{"compound": "VNi", "system": "(110) film, about 9 Å thick ({100} on the underlying cubic axes), with Co for the outermost Ni", "method": "GGA-PBEsol", "nearest-neighbor distance averaged over all atoms [angstrom]": 2.450, "distance between the outermost atomic planes [angstrom]": 7.065, "first-neighbor distance from a substitutional site to the film's host atoms [angstrom]": 2.424}
{"compound": "MoCr", "space_group": "Pm-3m", "system": "(110) surface, 8.4 Å film", "method": "r²SCAN", "nearest-neighbor distance averaged over all atoms [angstrom]": 2.522, "separation of the film's two opposite outermost atomic planes [angstrom]": 6.344, "min. internuclear distance [angstrom]": 2.469}
{"compound": "(11-20)-oriented CuBiS2 surface", "space_group": "#166", "system": "8.3 Å thick layer", "method": "HSE", "nearest-neighbor distance averaged over all atoms [angstrom]": 2.251, "separation of the film's two opposite outermost atomic planes [angstrom]": 6.260, "min. internuclear distance [angstrom]": 2.145}
{"compound": "(100)-oriented Mn2Fe2Co3 surface", "space_group": "#44", "system": "6.1 Å thick layer", "method": "GGA-PBEsol", "remark": "doubtful", "nearest-neighbor distance averaged over all atoms [angstrom]": 2.372, "separation of the film's two opposite outermost atomic planes [angstrom]": 5.079, "min. internuclear distance [angstrom]": 2.310}
{"compound": "AgInHfS3", "space_group": "Cmcm", "system": "(110) surface, 10.5 Å film", "method": "r²SCAN", "nearest-neighbor distance averaged over all atoms [angstrom]": 2.504, "separation of the film's two opposite outermost atomic planes [angstrom]": 9.773, "min. internuclear distance [angstrom]": 2.365}
{"compound": "Ti4CuGaN2", "space_group": "P-6m2", "system": "(11-20) surface, 5.9 Å film", "method": "r²SCAN", "nearest-neighbor distance averaged over all atoms [angstrom]": 2.112, "separation of the film's two opposite outermost atomic planes [angstrom]": 4.464, "min. internuclear distance [angstrom]": 1.909}
{"compound": "La5Ag4Cu", "space_group": "P4/mmm", "system": "(110) surface, 10.4 Å film", "method": "r²SCAN", "nearest-neighbor distance averaged over all atoms [angstrom]": 3.076, "separation of the film's two opposite outermost atomic planes [angstrom]": 8.328, "min. internuclear distance [angstrom]": 2.925}
{"compound": "IrBiP", "space_group": "P21/c", "system": "(001) surface, 11.7 Å film", "method": "r²SCAN", "nearest-neighbor distance averaged over all atoms [angstrom]": 2.419, "separation of the film's two opposite outermost atomic planes [angstrom]": 10.48, "min. internuclear distance [angstrom]": 2.226}
{"compound": "Ti5Co6Ni", "space_group": "Immm", "system": "(001) surface, 5.9 Å film", "method": "r²SCAN", "nearest-neighbor distance averaged over all atoms [angstrom]": 2.400, "separation of the film's two opposite outermost atomic planes [angstrom]": 4.410, "min. internuclear distance [angstrom]": 2.334}
{"compound": "(100)-oriented In4GaAs2Sb3 surface", "space_group": "#119", "system": "4.4 Å thick layer", "method": "r²SCAN", "nearest-neighbor distance averaged over all atoms [angstrom]": 2.650, "separation of the film's two opposite outermost atomic planes [angstrom]": 3.399, "min. internuclear distance [angstrom]": 2.391}
{"compound": "YbPdZn", "system": "(001) surface slab, thickness of about 8 Å, with substitution of the outermost Yb by La", "method": "GGA-PBEsol", "nearest-neighbor distance averaged over all atoms [angstrom]": 2.682, "distance between the outermost atomic planes [angstrom]": 6.884, "first-neighbor distance from a substitutional site to the film's host atoms [angstrom]": 2.864}
{"compound": "(10-10)-oriented La3NiSn surface", "space_group": "#194", "system": "6.4 Å thick layer", "method": "r²SCAN", "nearest-neighbor distance averaged over all atoms [angstrom]": 2.915, "separation of the film's two opposite outermost atomic planes [angstrom]": 4.706, "min. internuclear distance [angstrom]": 2.760}
{"compound": "(10-10)-oriented Y2RuIn3 surface", "space_group": "#194", "system": "5.0 Å thick layer", "method": "r²SCAN", "nearest-neighbor distance averaged over all atoms [angstrom]": 2.985, "separation of the film's two opposite outermost atomic planes [angstrom]": 3.718, "min. internuclear distance [angstrom]": 2.826}
{"compound": "Zr2AuAl2", "space_group": "P4/mbm", "system": "(100) surface, 9.8 Å film", "method": "r²SCAN", "nearest-neighbor distance averaged over all atoms [angstrom]": 2.680, "separation of the film's two opposite outermost atomic planes [angstrom]": 8.779, "min. internuclear distance [angstrom]": 2.524}
{"compound": "(10-10)-oriented URuGa surface", "space_group": "#189", "system": "17.4 Å thick layer", "method": "GGA-PBEsol", "nearest-neighbor distance averaged over all atoms [angstrom]": 2.625, "separation of the film's two opposite outermost atomic planes [angstrom]": 15.96, "min. internuclear distance [angstrom]": 2.513}
{"compound": "(110)-oriented TaIrSi surface", "space_group": "#62", "system": "9.7 Å thick layer", "method": "r²SCAN", "nearest-neighbor distance averaged over all atoms [angstrom]": 2.437, "separation of the film's two opposite outermost atomic planes [angstrom]": 8.861, "min. internuclear distance [angstrom]": 2.272}
{"compound": "(001)-oriented NiVO4 surface", "space_group": "#12", "system": "12.0 Å thick layer", "method": "GGA-PBEsol", "nearest-neighbor distance averaged over all atoms [angstrom]": 1.767, "separation of the film's two opposite outermost atomic planes [angstrom]": 10.44, "min. internuclear distance [angstrom]": 1.628}
{"compound": "(010)-oriented Zr3Ru2Si4 surface", "space_group": "#12", "system": "4.0 Å thick layer", "method": "r²SCAN", "nearest-neighbor distance averaged over all atoms [angstrom]": 2.462, "separation of the film's two opposite outermost atomic planes [angstrom]": 2.336, "min. internuclear distance [angstrom]": 2.340}
{"compound": "(100)-oriented ScNbSi surface", "space_group": "#129", "system": "7.7 Å thick layer", "method": "r²SCAN", "nearest-neighbor distance averaged over all atoms [angstrom]": 2.685, "separation of the film's two opposite outermost atomic planes [angstrom]": 5.700, "min. internuclear distance [angstrom]": 2.634}
{"compound": "(001)-oriented Y6NiBr10 surface", "space_group": "#2", "system": "8.3 Å thick layer", "method": "HSE", "nearest-neighbor distance averaged over all atoms [angstrom]": 2.766, "separation of the film's two opposite outermost atomic planes [angstrom]": 7.632, "min. internuclear distance [angstrom]": 2.559}
{"compound": "(100)-oriented ScNb2Si2 surface", "space_group": "#127", "system": "17.1 Å thick layer", "method": "r²SCAN", "nearest-neighbor distance averaged over all atoms [angstrom]": 2.569, "separation of the film's two opposite outermost atomic planes [angstrom]": 15.78, "min. internuclear distance [angstrom]": 2.430}
{"compound": "(0001)-oriented Ca4Pt3 surface", "space_group": "#166", "system": "7.9 Å thick layer", "method": "r²SCAN", "nearest-neighbor distance averaged over all atoms [angstrom]": 2.951, "separation of the film's two opposite outermost atomic planes [angstrom]": 5.953, "min. internuclear distance [angstrom]": 2.932}
{"compound": "(10-10)-oriented TaNiSi surface", "space_group": "#189", "system": "21.2 Å thick layer", "method": "r²SCAN", "nearest-neighbor distance averaged over all atoms [angstrom]": 2.411, "separation of the film's two opposite outermost atomic planes [angstrom]": 20.07, "min. internuclear distance [angstrom]": 2.306}
{"compound": "Pt3SeS5", "space_group": "#8", "system": "2D form, 1-layer", "method": "HSE06+D3", "nearest-neighbor distance averaged over all atoms [angstrom]": 2.381, "distance between the outermost atomic planes [angstrom]": 2.640, "cell parameter a [angstrom]": 3.536, "b-axis lattice constant [angstrom]": 18.38}
{"compound": "Ge2PtS2Te2", "space_group": "#12", "system": "2D form, N = 2 layers", "method": "HSE06+D3", "nearest-neighbor distance averaged over all atoms [angstrom]": 2.432, "distance between the outermost atomic planes [angstrom]": 14.02, "mean interlayer spacing ⟨d⟩ [angstrom]": 8.060}
{"compound": "(101)-oriented Pt2Ag3 surface", "space_group": "#139", "system": "11.0 Å thick layer", "method": "r²SCAN", "nearest-neighbor distance averaged over all atoms [angstrom]": 2.737, "separation of the film's two opposite outermost atomic planes [angstrom]": 9.996, "min. internuclear distance [angstrom]": 2.588}
{"compound": "MgPb2SSe2", "space_group": "Imm2", "system": "(100) surface, 4.1 Å film", "method": "r²SCAN", "nearest-neighbor distance averaged over all atoms [angstrom]": 2.593, "separation of the film's two opposite outermost atomic planes [angstrom]": 2.452, "min. internuclear distance [angstrom]": 2.377}
{"compound": "B2NP", "space_group": "P-4m2", "system": "(100) surface, 13.0 Å film", "method": "r²SCAN", "nearest-neighbor distance averaged over all atoms [angstrom]": 1.697, "separation of the film's two opposite outermost atomic planes [angstrom]": 12.24, "min. internuclear distance [angstrom]": 1.501}
{"compound": "Sc5Pt4Ga", "space_group": "P4/mmm", "system": "(110) surface, 4.6 Å film", "method": "r²SCAN", "nearest-neighbor distance averaged over all atoms [angstrom]": 2.670, "separation of the film's two opposite outermost atomic planes [angstrom]": 2.820, "min. internuclear distance [angstrom]": 2.641}
{"compound": "Zr3B4", "space_group": "Immm", "system": "(100) surface, 8.0 Å film", "method": "r²SCAN", "nearest-neighbor distance averaged over all atoms [angstrom]": 2.081, "separation of the film's two opposite outermost atomic planes [angstrom]": 6.636, "min. internuclear distance [angstrom]": 1.741}
{"compound": "(101)-oriented Co5Si surface", "space_group": "#123", "system": "5.0 Å thick layer", "method": "GGA-PBEsol", "nearest-neighbor distance averaged over all atoms [angstrom]": 2.289, "separation of the film's two opposite outermost atomic planes [angstrom]": 3.943, "min. internuclear distance [angstrom]": 2.235}
{"compound": "(10-10)-oriented CuIn surface", "space_group": "#191", "system": "6.1 Å thick layer", "method": "r²SCAN", "nearest-neighbor distance averaged over all atoms [angstrom]": 2.573, "separation of the film's two opposite outermost atomic planes [angstrom]": 4.831, "min. internuclear distance [angstrom]": 2.500}